Calculated properties

the reaction IrCp(CO)2* → Ir(CO)2* + (Cp)* on Ir(111) precovered with 1.9 (Cp) per nm², 1.61 nm² cell / harmonic transition-state theory on optB88-vdW//rev-vdW-DF2 (remark: the same calculation in rev-vdW-DF2 missed its lab check on clean surfaces' barriers; the layer has a lower arrangement that the search missed; may be too fast, as any rise to the separated fragments isn't counted) / log10 of the reaction probability per collision from the gas (300 °C, if the layer doesn't block it) 0.0
hydroxylated α-cristobalite SiO2(101) (single silanols, 4.9 OH/nm²), band of the bend of CH bonded to two C and Hf (the 7th highest in wavenumber of 7 such; 2 modes per cell) at the reacting site after the step O-H* + Hf(MeCp)2Me(OMe) → O-Hf(MeCp)Me(OMe)* + MeCpH, supercell cross-section 1.6 nm² / r²SCAN+rVV10 (remark: such values missed their lab check in r2SCAN+rVV10; the product may have lower forms) / harmonic wavenumber (intensity-weighted mean) 824 cm-1 / harmonic wavenumber with D in place of H 640 cm-1
SnF4(001) slab, ligand transfer F* + BCl3 → Cl* + BFCl2, which hands Cl to a top Sn atom (originally bonded to 6 F; already with 1 Cl in place of as many F), 1.65 nm^2 surface supercell / HSE06-D3(BJ)//r²SCAN+rVV10 (remark: r2SCAN+rVV10 missed its lab check on barriers) / activation barrier (from the adsorbed state) 0.92 eV / transition-state energy (relative to the separated reactants) 0.63 eV / reverse barrier (from the adsorbed products) 0.12 eV
O/Al(100) at a coverage of 6.3 atoms/nm², recoil ejection of O from the surface, momentum imparted along the outward normal to the topmost atom, O, held to the surface by 3 O-Al bonds, 1.27 nm² surface cell at 0 K / r²SCAN molecular dynamics (remark: this method missed its lab check on differences between elements' cohesive energies) / threshold recoil energy 10.6 eV / ratio of the threshold recoil energy to the frozen-atom removal energy 1.21
diffusion of the pair of substitutional W and a vacancy on Ti sites in bulk C54 TiSi2 / DFT-r2SCAN (remark: not checked against measurements) / migration barrier 5.61 eV
amorphous In-Ga-Zn-O (In:Ga:Zn = 1:2:1), O atom (bonded to 2 In and 1 Ga; 3.56 Å from the defect) at interstitial H (charge +1; as a hydroxyl; nearest metals Ga at 2.4 Å, Ga at 2.4 Å, Zn at 2.6 Å, Zn at 2.7 Å and In at 2.8 Å) / HSE06 on r²SCAN geometries (remark: such values missed their lab check; a learned potential made the glass) / quadrupole coupling C_Q of ¹⁷O 5.36 MHz
O interstitial in 3:1:2 (In:Ga:Zn) amorphous In-Ga-Zn oxide, site hosting a peroxo group at defect charge 0, one O neighboring Zn at 1.93 Å and In at 2.44 Å, its partner three In at 2.27, 2.31 and 2.32 Å, Fermi level at the bottom of the conduction band, with respect to 1/2 O2 / DFT-HSE06 (remark: a learned potential made the glass; not checked against measurements, and a related check on crystals missed; one site in one model; includes a lasting rearrangement of the glass) / formation energy (charge -2) -1.00 eV
HfN (space group Fm-3m), Sn migration by the vacancy mechanism, on N's site, paired with a vacancy of N, rich limits set by the pure elements or spontaneous vacancies, ignoring other compounds / PBEsol on r²SCAN geometries (remark: the same calculation in r2SCAN missed its lab check; diffusion in real samples may be far faster) / activation energy of diffusion with equilibrium vacancies (Hf-rich) 2.92 eV / activation energy of diffusion with equilibrium vacancies (N-rich) 4.82 eV
alpha-Al2O3 (space group R-3c), Ni on Al's site, charge -1, spin 1, about C3 symmetry, nucleus: Al with 6 O at 1.83 to 2.01 Å, 2.76 Å from the atom with the most spin, mean of 3 alike / DFT-HSE06 / quadrupole coupling eQVzz/h of ²⁷Al 1.70 MHz / field-gradient asymmetry η 0.48 / net spin on the atom (in its Voronoi cell) -0.001 electrons
cubic ordered ZnSe0.25S0.75 (space group P-43m), copper-on-zinc substitution (Cu_Zn), ordered alloy / DFT-HSE06 / distance from the Cu atom to its nearest neighbour, S (charge 0) 2.31 Å / displacement of the Cu atom from the lattice site (charge 0) 0.07 Å / distance from the Cu atom to its nearest neighbour, S (charge -1) 2.31 Å / displacement of the Cu atom from the lattice site (charge -1) 0.08 Å
Al2O3 on As-terminated In0.5Ga0.5As(001), As atom (bonded to 1 Al at 2.42 Å, 1 Ga at 2.45 Å and 1 In at 2.62 Å; 4.9 Å from the defect's centre; 0.7 Å into the In0.5Ga0.5As from the interface) at an O vacancy (charge 0; 1.0 Å into the amorphous Al2O3 from the interface) in a stack / PBEsol ΔSCF on HSE06 geometries (remark: atoms' shifts narrowly missed their lab check; one small model of the interface; the alloy is an ordered stand-in; includes a wider rearrangement of the stack) / core-level As 3d binding-energy shift (relative to the same atom without the defect) -0.62 eV / initial-state part of the As 3d shift (relative to the same atom without the defect) -0.71 eV / final-state (screening) part of the As 3d shift (relative to the same atom without the defect) 0.09 eV
w-AlN, beryllium-on-aluminum substitution (Be_Al), charge 0, spin 1/2, about C3v symmetry, nucleus: N with 1 Be at 1.72 Å and 3 Al at 1.89 to 1.91 Å, 3.23 Å from the atom with the most spin, mean of 3 alike / DD-PBE0 on HSE06 geometries / isotropic ¹⁴N hyperfine coupling a 2.17 MHz / axial ¹⁴N hyperfine coupling b (A∥ = a + 2b) 1.46 MHz / quadrupole coupling eQVzz/h of ¹⁴N -0.39 MHz / net spin on the atom (in its Voronoi cell) 0.025 electrons
acid hydrolysis of the Si–N bond in the silicon nitride cluster model Si(NHSiH3)(NH2)2-NH2 by H3O⁺ in aqueous solution, associative pathway, 3 additional explicit waters, etchant concentration 1 mol/L / ωB97M-V/SMD//B3LYP-D4 (remark: this method missed its lab check) / electronic energy of the fourth intermediate relative to the separated reactants (adduct) -162.6 kJ/mol
gaseous Rh(SiH3)(CO)2, name: dicarbonyl(silyl)rhodium / binary-encounter-Bethe (BEB) theory on G0W0 levels//ωB97X-D3(BJ) (remark: not checked against measurements) / total electron-impact ionization cross section at 8 eV 0.000688 Å² / total electron-impact ionization cross section at 10 eV 0.535 Å² / total electron-impact ionization cross section at 12 eV 1.59 Å² / total electron-impact ionization cross section at 15 eV 3.68 Å² / total electron-impact ionization cross section at 20 eV 7.22 Å² / total electron-impact ionization cross section at 30 eV 12.4 Å²
precursor complex for gas-phase protolysis, Hf(N(CH3)2)4 + CH3OH → Hf(N(CH3)2)3(CH3O) + HN(CH3)2, multiplicity = 1 / ωB97X-D3(BJ) / Hf-N distance (bond that the reaction breaks) 2.08 Å / Hf-N Mayer bond order (bond that the reaction breaks) 0.96 / H-O distance (bond that the reaction breaks) 0.97 Å / H-O Mayer bond order (bond that the reaction breaks) 0.93 / Hf-O distance (bond that the reaction forms) 2.44 Å / Hf-O Mayer bond order (bond that the reaction forms) 0.25
H-covered cubic TaN(100) at a coverage of 5.2 H atoms/nm², starting from the clean surface, removal of one surface atom as TaH(g), 0.77 nm^2 surface supercell / r²SCAN+rVV10 (remark: not checked against measurements; an upper bound; r2SCAN+rVV10's magnetism here may be an artefact; the slab may be too thin; the starting surface has a lower form) / removal energy (at the easiest site found, with any ligands taken from the surface) 8.79 eV
monoclinic InGaZnO4 (space group P2/m), nitrogen–lithium defect pair (N_O–Li_Zn), ordered-cation model, O site with local environment Ga×2, Zn×2, mean 2.03 Å, N↑ − N↓ equivalent to 1 μB at q = -1 and 0 μB at q = -2 / DD-r²SCAN + one-dimensional multiphonon theory with HSE06 coupling (remark: the pair isn't bound at some charges; other routes probably dominate; depends on where the coupling is taken; such values missed their lab check badly, and real capture can be far faster) / direct multiphonon capture cross-section at 300 K (hole capture at charge -2) 4.3e-24 cm²
aqueous [CoI2(H2O)4], octahedral, quartet / B3LYP-D4/C-PCM with no outer waters / O-H bond length of the most positive H 0.972 Å / zero-point energy 258.8 kJ/mol / coordination number of Co 6
wurtzite GaN (space group P63mc), tungsten-on-gallium substitution (W_Ga), q = +1, S = 2/2, n_def = 1×10²⁰ cm⁻³, without phonon–carrier scattering, orientational average / r²SCAN + T-matrix and Boltzmann transport (remark: this method missed its lab check on dopants that give free carriers; the defect's scattering is probably a little low; leaves out scattering by the defect's spin or reorientation) / lattice thermal conductivity at 200 K 128 W/(m K) / lattice thermal conductivity at 400 K 77.8 W/(m K) / lattice thermal conductivity at 600 K 58.3 W/(m K)
amorphous In-Ga-Zn-O (In:Ga:Zn = 1:3:2), O atom (bonded to 1 In, 1 Ga and 1 Zn; 3.76 Å from the defect) at an O vacancy (charge +2; the missing O was bonded to 1 In, 2 Ga and 1 Zn; nearest metals In at 2.1 Å, Zn at 2.3 Å, Ga at 2.4 Å, Ga at 2.4 Å and In at 2.8 Å) / LAK on r²SCAN geometries (remark: such values missed their lab check; a learned potential made the glass) / quadrupole coupling C_Q of ¹⁷O 4.27 MHz
Si(100)-(2×1), with one Cl on each dimer atom, one impact of a neutral 75 eV Ar atom, incident along the normal, aimed at a point 0.1 Å from the middle of the widest gap between the top atoms, on a line that passes 1.90 Å from Si 1.2 Å below the top and 0.15 Å from Si 2.5 Å below the top, slab at 0 K / r²SCAN molecular dynamics (remark: the slab is thin for this impact; one trajectory, not a mean) / kinetic energy of the atoms that stay (at the run's end, after 544 fs) 2.72 eV / gain in potential energy (at the run's end, after 544 fs) 13.13 eV / energy carried off by the damping that stands for the surrounding solid (at the run's end, after 544 fs) 8.85 eV
loss of a (CH3)3CN ligand from adsorbed Mo((CH3)3CN)2Cl2 to give adsorbed Mo((CH3)3CN)Cl2 and adsorbed (CH3)3CN on Mo(110) carrying 6.8 Cl per nm², cell cross-section 1.75 nm^2 / harmonic transition-state theory on r²SCAN+rVV10//rev-vdW-DF2 (remark: the same calculation in rev-vdW-DF2 missed its lab check on clean surfaces' barriers; may be too fast, as any rise to the separated fragments isn't counted) / log10 of the reaction probability per collision from the gas (300 °C, if the layer doesn't block it) 0.0
fluorinated bixbyite In2O3(111), with 10.1 F per nm², recoil ejection of F from the surface, F atom 0.39 Å below the topmost atom, with 2 F-In bonds to the surface, 5.52 eV recoil along the outward surface normal, 1.78 nm² cell, 0 K, single trajectory / r²SCAN molecular dynamics / force pulling the F back (at 7.39 fs) 2.58 eV/Å / force pulling the F back (at 15.84 fs) 2.56 eV/Å / force pulling the F back (at 24.3 fs) 1.99 eV/Å / force pulling the F back (at 36.74 fs) 1.09 eV/Å / force pulling the F back (at 51.71 fs) 0.61 eV/Å / force pulling the F back (at 68.7 fs) 0.24 eV/Å
rearranged β-Si3N4(0001) surface, initially clean, in which 3 O take the place of 2 N at 4.0 locations per nm², 1.50 nm^2 surface supercell / RPBE//r²SCAN+rVV10 (remark: a rebuilt layer, which a real surface needn't reach) / shift of the vacuum level from the unmodified surface (against the potential deep in the slab) 0.50 eV
uncovered (111) face of rhodium, band of the in-plane vibration of H bonded to three Rh (the lower in wavenumber of 2 such; one mode per cell) at the reacting site before the step F* + H* → HF (earlier: HF dissociates at a bond to H), supercell cross-section 1.0 nm² / r²SCAN+rVV10 (remark: not checked against measurements) / infrared intensity (per cell, field normal to the surface) 0.0 km/mol
amorphous Ga-Zn oxide (Ga:Zn = 1:5), Zn atom (bonded to 3 O; to 4 O without the defect; 2.83 Å from the defect) at an O vacancy holding one H (charge +1; as H on metal; the missing O was bonded to 1 Ga and 3 Zn; nearest metals Ga at 1.8 Å, Zn at 2.1 Å, Zn at 2.6 Å, Zn at 2.8 Å and Ga at 3.2 Å) / DFT-r2SCAN (remark: not checked against measurements; a learned potential made the glass; without the cell's charged background, about 0.2 eV higher per unit of positive charge; with the core hole its sign may differ) / initial-state Zn 1s binding-energy shift (relative to its element's mean in the defect-free film) 0.74 eV / initial-state Zn 1s binding-energy shift (relative to the same atom without the defect) 0.44 eV
RhCl3 adsorbed on Si-terminated MnP-type RhSi(011) (axes b < a < c) precovered with 20.2 Rh per nm², 1.58 nm² cell / rev-vdW-DF2 (remark: an adsorbed state may be short-lived; it may split as it lands) / net Bader charge on the adsorbate -0.86 e / work function change on adsorption 0.12 eV / highest harmonic wavenumber of the adsorbate 244 cm-1
reaction cyclo[C(CH3)(NCH3)N(CH3)SiH]* → SiHC(CH3)(NCH3)2* on Ni/Si-terminated NiSi(010) (axes b < a < c) / rev-vdW-DF2 (remark: not checked against measurements) / reaction energy (each species adsorbed separately) -0.20 eV
aqueous cleavage of the Si-C bond of SiF3-CH2Cl (a cluster model of a low-k film, as made or after a plasma) by F⁻, associative pathway, 3 additional explicit waters, etchant concentration 1 mol/L / ωB97M-V/C-PCM//B3LYP-D4 (remark: this method missed its lab check; no saddle was found, so a constrained structure stands in for it) / Gibbs energy of the first transition state relative to the separated reactants (Si-F forms, 25 °C) 37.2 kJ/mol
orthorhombic TiSi (space group Pnma), lanthanum diffusion via vacancies, on the Si site, paired with a V_Si, axes b < c < a, rich limits from the pure elements or spontaneous vacancy formation, competing phases ignored / optB86b-vdW on r²SCAN geometries (remark: the same calculation in r2SCAN missed its lab check; diffusion in real samples may be far faster) / activation energy of diffusion with equilibrium vacancies (Ti-rich) 2.06 eV / activation energy of diffusion with equilibrium vacancies (Si-rich) 3.60 eV
hexagonal Ru (space group P63/mmc), pair of substitutional molybdenum (replacing ruthenium) and interstitial oxygen atoms, supercell of 96 sites, d_pair = 1.89 Å, no host neighbors in common, CN(O–Ru) = 3 / DFT-r2SCAN / shortest O-Ru distance 1.91 Å
the reaction SiH3Cl* → SiH3* + Cl* on Si-terminated TaSi2(10-12) precovered with 7.9 Br per nm², 1.53 nm² cell / r²SCAN+rVV10//rev-vdW-DF2 (remark: the same calculation in rev-vdW-DF2 missed its lab check on clean surfaces' barriers; the layer has a lower arrangement that the search missed; the surface itself rearranges; the layer rearranges into a higher form than its reference, and a lower one may exist; may include a further rebuilding of the surface) / energy of the transition state relative to the gas-phase reactant 1.76 eV